DFT results

At the SevenNet-l3i5 (machine-learned potential) level, Ti3CrCuTe8 [R3m] shows a formation energy from the elements of -0.5 eV atom⁻¹.
According to WC, the (100) surface plane of KAuCl₂ (potassium gold chloride) [C2/m, no. 12] (film thickness 4.1 Å) has an EA of 2.2 eV.
According to r²SCAN, intermetallic MgLa₂Pt₃Zn₄ [C222, no. 21] has an a of 5.787 angstrom, a unit-cell parameter b of 5.793 angstrom and a c-axis length of 11.76 angstrom.
According to SG4, Zr₂TiVN₄ (zirconium titanium vanadium nitride) [R3m, no. 160] has a DOS within ~0.4 eV of EF of 0.497 states/eV per atom.
At the r2SCAN+D3(BJ)-ATM level, a Nb-on-Si substitution (6-fold site) in benitoite-type BaSi₄O₉ (site fraction 1/8) (remark: doubtful: the run may have ended in a false, metastable or unconverged electronic or spin state) shows a computed widest DOS gap near the Fermi level EF of 3.823 eV and a computed E_LUMO − E_HOMO of 0.000 eV.
According to SevenNet-l3i5 (machine-learned potential), intermetallic BaPtGa₂ [R3̄m, no. 166] has a lowest optical phonon frequency at Γ (imaginary shown as negative) of 46.43 cm⁻¹.
At the GGA-PBEsol level, a neutral Hf vacancy defect in HfAg₃S₄ (hafnium silver sulfide) [P4̄3m, no. 215] (32 atoms/cell) shows a DOS within ~0.4 eV of EF of 0.683 states/eV per atom.
At the PBE0@PBE level, the wolframite-type magnesium tungstate (001) surface (film thickness 4.9 Å) shows an ionization potential (IP) of 9.4 eV.